Calculated properties

cleavage of the Si–O bond by aqueous H$_{2}$F$_{3}$⁻ in the Si(OH)$_{3}$-OSi(OH)$_{3}$ cluster model of SiO$_{2}$, 3 additional explicit H₂O, etchant at 1 mol L⁻¹, associative reaction path
functional: ωB97M-V/SMD//B3LYP-D4
remark: this method missed its lab check
electronic energy of the entrance-channel complex relative to the separated-reactant asymptote: -84.4 kJ mol⁻¹
electronic energy of transition state 1 (silicon–fluorine bond formation) referenced to the infinitely separated reactants: -44.0 kJ mol⁻¹
ΔE$_{el}$(separated reactants → intermediate adduct): -65.2 kJ mol⁻¹
electronic energy ΔE$_{el}$ of the second TS (H transfer with rupture of the Si–O bond) referenced to the infinitely separated reactants: -51.1 kJ mol⁻¹
ΔE$_{elec}$ of the product complex vs. separated reactants: -95.2 kJ mol⁻¹

the aqueous cleavage of the Sn-O bond of Sn(OH)3-OSn(OH)3 (a cluster model of SnO2) by acid hydrolysis with H3O⁺, 1 further explicit water, etchant at 1 mol/L, hydrolysis
functional: ωB97M-V/SMD//B3LYP-D4
remark: this method missed its lab check; includes the metal's uptake of water; the metal may hold too few waters; with so few waters the separated reactants lie too high, so the etchant seems too reactive; forms with a further bridge, which can be much lower, were left out
electronic energy of the entrance-channel complex relative to the separated-reactant asymptote: -117.3 kJ mol⁻¹
electronic energy of the Sn–O bond-breaking TS with respect to the isolated reactants: -86.1 kJ mol⁻¹
ΔE$_{elec}$ of the product complex vs. separated reactants: -88.3 kJ mol⁻¹

aqueous-phase hydrolysis of the Ge-Sn linkage by water in the GeH$_{3}$-SnH$_{3}$ cluster representing GeSn, 3 additional explicit water molecules, pure water, direct pathway without an adduct
functional: ωB97M-V/SMD//B3LYP-D4
remark: this method missed its lab check
electronic energy of the entrance-channel complex relative to the separated-reactant asymptote: -20.0 kJ mol⁻¹
relative electronic energy of the bond-cleaved intermediate with a new group on the central atom (separated reactants as zero): 91.0 kJ mol⁻¹
second-step (H transfer) transition-state electronic energy relative to the reactants at infinite separation: 119.4 kJ mol⁻¹
ΔE$_{elec}$ of the product complex vs. separated reactants: 12.8 kJ mol⁻¹

the aqueous cleavage of the Si-O bond of Si(OH)-O at a corner of the prism Si6O9, on the edge between its two triangles, whose other corners bear H (a cluster model of SiO2) by HF2⁻, 3 further explicit waters, etchant at 1 mol/L, associative path
functional: ωB97M-V/SMD//B3LYP-D4
remark: this method missed its lab check
electronic energy of the entrance-channel complex relative to the separated-reactant asymptote: -49.2 kJ mol⁻¹
electronic energy of transition state 1 (silicon–fluorine bond formation) referenced to the infinitely separated reactants: -31.8 kJ mol⁻¹
electronic energy of INT1 (adduct) relative to the isolated reactants: -49.3 kJ mol⁻¹
electronic energy of the second transition state relative to the separated reactants (Si-F forms and H transfer): -19.2 kJ/mol
ΔE$_{elec}$ of INT2 (adduct) vs. separated reactants: -33.0 kJ mol⁻¹
E$_{el}$(TS3, Si–O breaking and H transfer) − E$_{el}$(separated reactants): -32.0 kJ mol⁻¹

Si(OSiH$_{3}$)$_{3}$-H + OH⁻ (Si-H cleavage in water, Si native oxide cluster model), 3 additional explicit H₂O, etchant at 1 mol L⁻¹, associative reaction path
functional: ωB97M-V/SMD//B3LYP-D4
remark: this method missed its lab check
electronic energy of the entrance-channel complex relative to the separated-reactant asymptote: -28.3 kJ mol⁻¹
E$_{el}$(TS1) − E$_{el}$(separated reactants) for Si–O bond formation with H transfer: -24.1 kJ mol⁻¹
electronic energy of INT1 (adduct) relative to the isolated reactants: -81.6 kJ mol⁻¹
electronic energy of the second transition state (Si–H bond breaking) with respect to the isolated reactants: -19.1 kJ mol⁻¹
ΔE$_{elec}$ of INT2 (bond broken, new group on the center) vs. separated reactants: -40.1 kJ mol⁻¹
electronic energy of TS3 (2 H transfers) relative to the separated reactants: -25.2 kJ mol⁻¹

the aqueous cleavage of the In-N bond of [In(OH)3-NH2]⁻ (a cluster model of InN in an alkali) by HF2⁻, 3 further explicit waters, etchant at 1 mol/L, a path on which the metal first binds the new group
functional: ωB97M-V/SMD//B3LYP-D4
remark: this method missed its lab check; continuum solvation is poor at so high a charge; includes the metal's uptake of water; the metal may hold too few waters
electronic energy of the entrance-channel complex relative to the separated-reactant asymptote: -139.4 kJ mol⁻¹
electronic energy of transition state 1 (indium–fluorine bond formation) referenced to the infinitely separated reactants: -115.7 kJ mol⁻¹
electronic energy of the first intermediate (bond intact, new non-water ligand on the metal) relative to the separated reactants: -151.1 kJ mol⁻¹
TS2 electronic energy referenced to the free reactants (In-F bond-forming step): -140.8 kJ mol⁻¹
electronic energy of the second reaction intermediate referenced to the free reactants (before bond cleavage, metal bearing a new non-water ligand): -156.6 kJ mol⁻¹
ΔE$_{el}$ of the In–N bond-breaking transition state TS3 vs. separated reactants: -125.1 kJ mol⁻¹

aqueous Si-O scission with the HF/H$_{3}$O⁺ pair as the etchant (Si(OSiH$_{3}$)F$_{2}$-OSiH$_{3}$ cluster for SiO$_{2}$), associative route in 1 M pre-associated etchant with 3 extra explicit solvent waters
functional: ωB97M-V/SMD//B3LYP-D4
remark: this method missed its lab check
electronic energy of the entrance-channel complex relative to the separated-reactant asymptote: -25.0 kJ mol⁻¹
E$_{el}$(TS1) − E$_{el}$(separated reactants) for Si–F bond formation with H transfer: -25.6 kJ mol⁻¹
electronic energy of INT1 (adduct) relative to the isolated reactants: -42.3 kJ mol⁻¹
second-step (H transfer) transition-state electronic energy relative to the reactants at infinite separation: -28.0 kJ mol⁻¹
ΔE$_{elec}$ of INT2 (adduct) vs. separated reactants: -32.8 kJ mol⁻¹
ΔE$_{el}$ of the Si–O bond-breaking transition state TS3 vs. separated reactants: -28.4 kJ mol⁻¹

cleavage of the Ge–O bond by aqueous HF$_{2}$⁻ in the Ge(OH)$_{3}$-OGe(OH)$_{3}$ cluster model of GeO$_{2}$, 3 additional explicit H₂O, etchant at 1 mol L⁻¹, associative reaction path
functional: ωB97M-V/SMD//B3LYP-D4
remark: this method missed its lab check
electronic energy of the entrance-channel complex relative to the separated-reactant asymptote: -81.2 kJ mol⁻¹
electronic energy of transition state 1 (germanium–fluorine bond formation) referenced to the infinitely separated reactants: -65.7 kJ mol⁻¹
electronic energy of INT1 (adduct) relative to the isolated reactants: -84.9 kJ mol⁻¹
second-step (H transfer) transition-state electronic energy relative to the reactants at infinite separation: -75.2 kJ mol⁻¹
ΔE$_{elec}$ of INT2 (adduct) vs. separated reactants: -78.2 kJ mol⁻¹
ΔE$_{el}$ of the Ge–O bond-breaking transition state TS3 vs. separated reactants: -69.7 kJ mol⁻¹

oxidation of the Si–H bond in the silicon cluster model Si(SiH$_{3}$)F$_{2}$–H by HO$_{2}$⁻ in aqueous solution, 3 more waters included explicitly, 1 mol dm⁻³ etchant, oxidation proceeds stepwise
functional: ωB97M-V/SMD//B3LYP-D4
remark: this method missed its lab check
electronic energy of the entrance-channel complex relative to the separated-reactant asymptote: -36.6 kJ mol⁻¹
ΔE$_{el}$(separated reactants → intermediate adduct): -114.8 kJ mol⁻¹
ΔE$_{elec}$ of the product complex vs. separated reactants: -575.6 kJ mol⁻¹

cleavage of the Si–O bond by aqueous OH⁻ in the Si(OH)$_{2}$F-OSiH$_{3}$ cluster model of SiO$_{2}$, 2 additional explicit H₂O, etchant at 1 mol L⁻¹, associative reaction path
functional: ωB97M-V/SMD//B3LYP-D4
remark: this method missed its lab check
electronic energy of the entrance-channel complex relative to the separated-reactant asymptote: -99.5 kJ mol⁻¹
electronic energy of transition state 1 (silicon–oxygen bond formation) referenced to the infinitely separated reactants: -52.1 kJ mol⁻¹
ΔE$_{el}$(separated reactants → intermediate adduct): -118.6 kJ mol⁻¹
electronic energy of the second transition state (Si–O bond breaking) with respect to the isolated reactants: -77.2 kJ mol⁻¹
ΔE$_{elec}$ of the product complex vs. separated reactants: -100.6 kJ mol⁻¹

the aqueous oxidation of the Ge-Si bond of GeH3-SiH3 (a cluster model of SiGe) by H2O2, 3 further explicit waters, etchant at 1 mol/L, multistep oxidation
functional: ωB97M-V/SMD//B3LYP-D4
remark: this method missed its lab check
electronic energy of the entrance-channel complex relative to the separated-reactant asymptote: -16.9 kJ mol⁻¹
electronic energy of the first transition state (Si–O bond formation with 2 hydrogen transfers) with respect to the isolated reactants: 57.6 kJ mol⁻¹
electronic energy of the intermediate relative to the separated reactants (with the bond whole): 56.1 kJ/mol
electronic energy of the second transition state relative to the separated reactants (Ge-O forms, Ge-Si breaks, O-O breaks and H transfer): 90.4 kJ/mol
ΔE$_{elec}$ of the product complex vs. separated reactants: -457.5 kJ mol⁻¹

the aqueous oxidation of the Si-H bond of Si(GeH3)3-H (a cluster model of SiGe) by HO2⁻, 3 further explicit waters, etchant at 1 mol/L, multistep oxidation
functional: ωB97M-V/SMD//B3LYP-D4
remark: this method missed its lab check
electronic energy of the entrance-channel complex relative to the separated-reactant asymptote: -28.5 kJ mol⁻¹
electronic energy of transition state 1 (silicon–oxygen bond formation) referenced to the infinitely separated reactants: -25.2 kJ mol⁻¹
ΔE$_{el}$(separated reactants → intermediate adduct): -37.9 kJ mol⁻¹
ΔE$_{elec}$ of the product complex vs. separated reactants: -468.8 kJ mol⁻¹